First-principles data

Formula; Space group; System; Method; Remark; Result
decomposition of surface-bound CHCO to surface-bound CHC and O on Ru(0001) already carrying 11.8 O adatoms per nm²; -; 1.02 nm² cell; rev-vdW-DF2; this method missed its lab check on clean surfaces' barriers; "reverse activation barrier from the separately adsorbed products 1.73 eV; energy of the transition state less that on the clean surface, both relative to the gas 2.59 eV"
amorphous SiO2 film surface with an areal OH density of 4.1/nm²; -; "reaction O-H* + HfCl4 → O-HfCl3* + HCl at a full inhibitor layer of trimethoxy(propyl)silane (bound by Si(nPr)(OMe)3 + H* → SiC5H13O2* + CH4O; 2.8 per nm²), 1.45 nm² cell, gas at 10 Pa"; transition-state theory on rev-vdW-DF2//r²SCAN+rVV10; "not checked against measurements; an unconfirmed saddle; one patch of a glass that a learned potential made; the separated products may be too high; the slab has a lower form; with estimated vibrations"; "log10 of the net rate per site in s⁻¹, ignoring competing reactions (150 °C) -7.1; log10 of the net rate per site in s⁻¹, ignoring competing reactions (250 °C) -6.0; log10 of the net rate per site in s⁻¹, ignoring competing reactions (350 °C) -5.3"
reaction H2* + Cl* → HCl* + H* on Al-terminated RuAl(100); -; -; optB88-vdW//rev-vdW-DF2; not checked against measurements; reaction energy (each species adsorbed separately) 1.54 eV
periodic bulk crystal of Y2O3; Ia-3; etch reaction 1/2 Y2O3(s) + 3 HCl(g) + pyridine(g) → YCl3(py)(g) + 1.5 H2O(g) (py = pyridine); RPBE//r²SCAN+rVV10; only r2SCAN+rVV10 has a lab check's verdict; overall reaction energy per atom removed -1.07 eV
reaction Mo(cyclo[CCHCHCHCH])CpCl2* → MoCpCl2* + cyclo[CCHCHCHCH]* on Mo(110); -; -; harmonic transition-state theory on rev-vdW-DF2; this method missed its lab check on barriers; "log10 of the forward rate constant in s⁻¹ (200 °C) 2.3; log10 of the forward rate constant in s⁻¹ (300 °C) 4.1; log10 of the forward rate constant in s⁻¹ (400 °C) 5.4; log10 of the backward rate constant in s⁻¹ (300 °C, per site at unit coverages) 8.9"
CNC(CH2)NC adsorbed on Rh(111) precovered with 9.9 O per nm²; -; 1.01 nm² cell; optB88-vdW//rev-vdW-DF2; "the same calculation in rev-vdW-DF2 missed its lab check on clean surfaces; the layer rearranges into a higher form than its reference, and a lower one may exist; the search may have missed a lower arrangement of the layer"; "formation energy (against CH4(g), NH3(g) and H2(g)) 7.52 eV; change in adsorption energy from the clean surface (positive if weaker) 1.64 eV"
monoclinic zirconia; -; N–N complex (NO–NO), charge +3, at a 3-fold site of O, C1 symmetry, atom: one of the defect's two N, with 1 N and 3 Zr as neighbours; r2SCAN; -; "single-atom (Einstein) wavenumber (stiffest axis, with all other atoms held) 1352 cm-1; single-atom (Einstein) wavenumber (middle axis, with all other atoms held) 371 cm-1; single-atom (Einstein) wavenumber (softest axis, with all other atoms held) 321 cm-1"
the gas-phase dissociation 4-ClC6H4NH2 → C6H6N (SMILES Nc1cc[c]cc1) + Cl; -; parent molecule: 4-chloroaniline; ωB97M-V//ωB97X-D3(BJ); not checked against measurements; bond dissociation energy at 0 K 4.25 eV